α-Al2O3 [R-3c], interstitial Cu, charge +2, spin 1/2, about Ci symmetry, nucleus: Cu with 6 O at 1.93 to 2.06 Å and 2 Al at 2.25 Å, part of the defect and with the most spin; PBEsol on HSE06 geometries (remark: not checked against measurements); ⁶³Cu quadrupole coupling constant CQ 100 MHz
wurtzite GaN [P63mc], Fe on Ga's site next to a vacancy of N, charge +3, spin 5/2, about C3v symmetry, nucleus: Ga with 4 N at 1.91 to 2.00 Å and 1 Fe at 2.71 Å, 2.71 Å from the atom with the most spin, mean of 3 alike; DD-PBE0 on HSE06 geometries; ∫(ρ↑ − ρ↓) dV over the atom's Voronoi cell 0.004 electrons
gas-phase reaction Co(acac)(cod) + NH3 → Co(NH2)(cod) + Hacac, acac: acetylacetonato, cod: 1,5-cyclooctadiene; ωB97M(2)//PBE0-D3(BJ) (remark: not checked against measurements; a ground state's spin is unsure); heat of reaction at 298 K (ΔH, negative if exothermic) 151.1 kJ mol⁻¹
interstitial O in amorphous In-Ga-Zn oxide (In:Ga:Zn = 2:1:1), at a site where it rests at charge 0 as a peroxide ion, with O bonded to In at 2.25 Å, In at 2.38 Å, In at 2.43 Å, and O bonded to In at 2.27 Å, Ga at 2.34 Å, In at 2.47 Å; DD-PBE0 (remark: a learned potential made the glass; not checked against measurements, and a related check on crystals missed; one site in one model; includes a lasting rearrangement of the glass); (0/2-) thermodynamic transition level below the conduction band edge 1.14 eV; (0/2-) thermodynamic transition level above the valence band edge 2.06 eV
β-Ga2O3 [C2/m], C_{i} migration, path: the lowest for long-range travel along one line, charge 0; r2SCAN meta-GGA (remark: not checked against measurements); ΔP_min, lowest principal value of the transition-state elastic dipole tensor less the orientational average of the ground-state one (P > 0 for expansion) -11.8 eV; second-largest eigenvalue of the migration dipole tensor P_sad − ⟨Pgs⟩, ground state averaged over its orientations, positive sign for dilation 9.0 eV; largest principal value of the saddle-point elastic dipole tensor relative to the orientationally averaged ground-state dipole tensor (positive for lattice expansion) 13.1 eV
wurtzite-structure GaN with 16.7% of its cation sites occupied by Lu, (0001) film, εxx = εyy = +3%, single SQS cell (Ga40Lu8N48), single ferroelectric domain; r2SCAN+rVV10 (remark: not checked against measurements); 33 component of the piezoelectric stress tensor e 1.92 C m⁻²; 31 component of the piezoelectric stress tensor e -0.33 C m⁻²; 15 component of the piezoelectric stress tensor e -0.13 C m⁻²; piezoelectric stress constant e31,f of a clamped thin film -1.13 C m⁻²
amorphous HfO2 on amorphous InGaZnO4, mean line of the regular In atoms inside the amorphous InGaZnO4 in a stack; HSE06 ΔSCF (remark: one small model of the interface); In 3d XPS chemical shift relative to the free InCl3 molecule (solid referred to the valence band edge of amorphous InGaZnO4, molecule to the vacuum level) -11.20 eV
gas-phase dissociative ionization e⁻ + IrMe(CO)2 → IrMe(CO)⁺ + CO + 2 e⁻; B2GP-PLYP-D3(BJ)//ωB97X-D3(BJ) (remark: not checked against measurements); 0 K thermochemical threshold energy 10.20 eV
gas-phase dissociative ionization e⁻ + SnH3(NHtBu) → SnH3 + NHtBu⁺ (rearranged) + 2 e⁻; ωB97M-V//ωB97X-D3(BJ) (remark: not checked against measurements); 0 K thermochemical threshold energy 7.79 eV
amorphous In-Ga-Zn oxide (In:Ga:Zn = 4:1:1), In atom (bonded to 5 O and 1 H; to 5 O without the defect; 2.12 Å from the defect) at interstitial H (charge -1; as H on metal; nearest metals In at 1.8 Å, In at 2.1 Å, Zn at 2.2 Å, Zn at 2.8 Å and Ga at 3.0 Å); r2SCAN meta-GGA (remark: not checked against measurements; a learned potential made the glass; the structure isn't a minimum in HSE06; usually not the lowest form at this charge; without the cell's charged background, about 0.2 eV higher per unit of positive charge; with the core hole its sign may differ); ΔEB(In 1s, initial state) with respect to the pristine-film In average -0.15 eV; change in the atom's initial-state In 1s binding energy on introducing the defect -0.13 eV
surface-hydroxylated anatase TiO2(001) (4.7 OH_t/nm²), N atom (in NH4, which has no bond to the surface; bonded to 4 H; donating 3 H bonds to O) of reacted NH3 (turned into NH4 (with H from the slab, with no bond to the surface)), surface coverage 0.78 nm⁻²; HSE06 ΔSCF on r2SCAN+rVV10 geometries (remark: not checked against measurements; the real surface's full reconstruction is left out; other products may be lower); N 1s chemical shift referenced to the nitrogen atom bonded to 3 H in the free NH3 molecule 2.04 eV
polar orthorhombic (Pca21) Hf0.5Zr0.5O2 with Gd on 6.25% of the cation sites and compensating vacancies on 1.56% of the O sites, biaxially strained (+2%) (001) film, one Hf15Zr15Gd2O63 special quasi-random supercell, monodomain state, direction 1 the long axis and direction 3 the polar axis, with P measured from fluorite; r2SCAN+rVV10 (remark: not checked against measurements); elastic stiffness C11 254 GPa; elastic stiffness C22 354 GPa; elastic stiffness C33 340 GPa; elastic stiffness C23 106 GPa; elastic stiffness C13 75 GPa; elastic stiffness C12 79 GPa
clean Ru(0001) surface, HfI4 adsorbed, in-plane cell area 1.01 nm²; r2SCAN+rVV10; nearest-neighbour distance from the molecule's Hf to surface Ru 2.44 Å; nearest-neighbour distance from the molecule's I to surface Ru 2.74 Å; maximum Hf-I bond elongation upon adsorption 19 %; net charge of the adsorbed molecule by Bader charge analysis 0.06 e
SiO2 (amorphous, OH surface density 4.1/nm²), etch step (*O)3SiF + CH3F(g) → (*O)2SiF2 + *OCH3 (CH3F breaking the Si-O back bond), cleavage of the 1.63 Å bond of the Si initially coordinated by F at 1.58 Å and O at 1.60, 1.61 and 1.63 Å, cell area 1.45 nm²; HSE06-D3(BJ)//r2SCAN+rVV10 (remark: not checked against measurements; one patch of a glass that a learned potential made; one site of one small amorphous model; the reference surface relaxed to a lower form; the surface is metastable, as it has a lower form); ΔE_ads prior to reaction (< 0 when bound) -0.36 eV; relative energy of the product (separated reactants = 0) -1.44 eV
hydroxylated (-111)-oriented monoclinic ZrO2 with 4.5 bridging OH nm⁻², plus 3.0 adsorbed HF nm⁻², removal of one surface atom as H2O(g), 1.33 nm² slab cell; HSE06//r2SCAN+rVV10 (remark: not checked against measurements; a rebuilt layer, which a real surface needn't reach; an upper bound); lowest-energy removal cost among the sites examined, any ligands taken off the surface 0.92 eV
single Mn adatom on one-layer MoS2; r2SCAN+rVV10 (remark: this method missed its lab check on metal adatoms; functionals disagree on its spin); adsorption energy relative to the free atom (negative = bound) -1.050 eV
H2 on unpassivated, bare Mo(110), adsorbed as the whole molecule, 0.89 per square nanometre; r2SCAN+rVV10 (remark: at best metastable, as a reacted form is lower in r2SCAN+rVV10); q_ads (Bader, net) -0.17 e; work function change upon adsorption -0.13 eV
fluorine interstitial defect in amorphous In-Ga-Zn oxide of metal composition In:Ga:Zn = 2:3:1, fluoride site in the -1 state, F–cation distances 2.02 Å (Ga) and 2.11 Å (Zn), EF at the CB edge, ref. ½F2; HSE06 hybrid DFT (remark: a learned potential made the glass; not checked against measurements; one site in one model); E_f (q = -1) -3.06 eV
a-HfO2 functionalized with OH at 6.7 groups/nm², surface O atom (bonded to 2 H and Hf; donating an H bond to F; 0.4 Å above the adsorbate-free surface's top heavy atom) beside intact adsorbed WF6, surface coverage 0.84 nm⁻²; r2SCAN ΔSCF on r2SCAN+rVV10 geometries (remark: its lab check passed, but had no case like this; one small patch, and a learned potential made the glass; partly dissociated, with a bond stretched by over 18%; a bond of the surface opens); O 1s core-electron binding energy (CEBE) from the adsorbate-free substrate's vacuum level on a scale anchored to one measured line 538.88 eV; O 1s core-level shift with respect to the substrate line 4.53 eV; initial-state component of the O 1s binding energy shift with respect to the substrate line 2.37 eV; final-state component of the O 1s CLS (referenced to the substrate line) 2.16 eV
diamond cubic Si [Fd-3m], aluminum substitutional complexed with a nickel interstitial defect, charge 0, spin 1/2, about Cs symmetry, nucleus: Si with 4 Si at 2.36 Å, 5.88 Å from the atom with the most spin, mean of 2 alike; PBEsol on HSE06 geometries (remark: the isotropic part lacks core polarization); ²⁹Si Fermi contact term -9.16 MHz; b(²⁹Si) (A∥ = a + 2b) -2.51 MHz
porous organosilica glass (SiCOH) with Me/Si = 2/3 (simulation cell: Si27C18O45H54), one H2O molecule, diffusion bottleneck in a single cell, its center 1.65 Å from the closest atom of the guest-free glass, closest contact d(H···H) = 2.36 Å; transition-state theory on r2SCAN+rVV10 (remark: this method missed its lab check on average over such films; the glass is a bond-switching model; a lower path may be missing; uncertain by an order of magnitude or more; a real film may be far more permeable); base-10 logarithm of the gas permeability of that cell in mol/(m·s·Pa) at 200 °C in the dilute limit -12.3; base-10 logarithm of the gas permeability of that cell in mol/(m·s·Pa) at 400 °C in the dilute limit -12.7
dissociative ionization of gas-phase MoO2FCl by electron impact to give MoO2F⁺ + Cl + 2e⁻; r2SCAN-D4//ωB97X-D3(BJ) (remark: not checked against measurements); 0 K thermochemical threshold energy 13.90 eV
zinc-blende AlP, antimony substitutional on aluminum, neutral charge state, defect density 1×10²⁰ cm⁻³; PBEsol (partly with r2SCAN force constants) + T-matrix and Boltzmann transport (remark: the same calculation in r2SCAN missed its lab check; from a small supercell, whose images affect the defect strongly; the force constants are rough); phonon thermal conductivity at room temperature with mean free paths limited to 20 nm by boundary scattering 8.68 W/mK; phonon thermal conductivity at room temperature with mean free paths limited to 100 nm by boundary scattering 14.9 W/mK; phonon thermal conductivity at room temperature with mean free paths limited to 1000 nm by boundary scattering 19.8 W/mK
H_O in a-InGaO (In:Ga = 2:1), EF at the conduction band edge, referenced to half the total energies of O2 and H2; HSE06 hybrid DFT (remark: a learned potential made the glass; not checked against measurements); SD of E_form over sites (charge state +1) 0.36 eV
reaction 1/2 CoSi(s) + SiH2Cl2(g) → 1/2 CoSi2(s) + 1/2 SiCl4(g) + H2(g); r2SCAN+rVV10//rev-vdW-DF2 (remark: not checked against measurements); reaction energy (electronic) -0.21 eV; Gibbs free energy of reaction at 200 °C and 1 bar partial pressure of each gas -0.40 eV; Gibbs free energy of reaction at 300 °C and 1 bar partial pressure of each gas -0.43 eV; Gibbs free energy of reaction at 400 °C and 1 bar partial pressure of each gas -0.46 eV
bare Cu(111), Cl atom (bonded to 3 Cu of the surface) of the adsorbed product of the step MoO2Cl2 → MoO2Cl* + Cl*, coverage 1.14 per nm²; r2SCAN ΔSCF on r2SCAN+rVV10 geometries (remark: not checked against measurements; the product may have lower forms); ΔBE(Cl 2p3/2) vs. Cl bonded to Mo in MoO2Cl2(g) (adsorbate-free surface work function Φ added) -3.39 eV; initial-state contribution to the Cl 2p3/2 core-level shift relative to Cl bonded to Mo in gas-phase MoO2Cl2, with the work function of the adsorbate-free surface added -0.52 eV; Cl 2p3/2 BE shift due to final-state effects, referenced to Cl bound to Mo in MoO2Cl2 vapor (WF of the adsorbate-free surface added to the BE) -2.87 eV
the gas-phase ion-pair formation e⁻ + NMe2Pr → CH2NMe2⁺ + C2H5⁻ + e⁻, parent molecule: N,N-dimethylpropylamine; B2GP-PLYP-D3(BJ)//ωB97X-D3(BJ) (remark: not checked against measurements); 0 K thermochemical threshold energy 9.06 eV
gaseous MoO2(OMe)2, name: dimethoxodioxomolybdenum; ωB97M-V without VV10//ωB97X-D3(BJ) (remark: not checked against measurements); average static electronic dipole polarizability 11.9 Å^3
SiH4* → SiH3* + H* on Si-terminated C54-TiSi2(111) with preadsorbed N(CH3)2 at 3.7 nm⁻², slab cell with a surface area of 1.36 nm²; harmonic transition-state theory on RPBE//rev-vdW-DF2 (remark: the barrier may be far too high, as the top wasn't joined to the reactant; no saddle, as the path falls straight to the products); log10 of the backward rate constant in site⁻¹ s⁻¹ at 300 °C and unit coverages 5.3; log10 of the reactive sticking probability at 300 °C, assuming no blocking by the layer -14.7
InGaZnO4 [P2/m], platinum substitutional on gallium, Ga and Zn ordered in rows, charge +2, spin 1/2, about C1 symmetry, nucleus: Ga with 5 O at 1.85 to 2.17 Å, 3.45 Å from the atom with the most spin; PBEsol on HSE06 geometries; nuclear quadrupole coupling constant (NQCC) of gallium-69 19.8 MHz; ∫(ρ↑ − ρ↓) dV over the atom's Voronoi cell 0.011 electrons
wurtzite AlN [P63mc], O on N's site next to a vacancy of Al, charge -1, spin 1/2, about C1 symmetry, nucleus: N with 4 Al at 1.88 to 1.90 Å, 2.9 Å from the atom with the most spin; DD-PBE0 on HSE06 geometries; isotropic part of the nitrogen-14 hyperfine tensor 3.27 MHz; ¹⁴N anisotropic hyperfine constant b (A∥ = a + 2b) 1.76 MHz; ¹⁴N quadrupole coupling constant e²qQ/h -0.05 MHz; ∫(ρ↑ − ρ↓) dV over the atom's Voronoi cell 0.029 electrons
gas-phase dissociative ionization e⁻ + ZnCl(OiPr) → ZnCl⁺ + OiPr + 2 e⁻; CCSD(T)//ωB97X-D3(BJ) (remark: not checked against measurements); 0 K thermochemical threshold energy 12.74 eV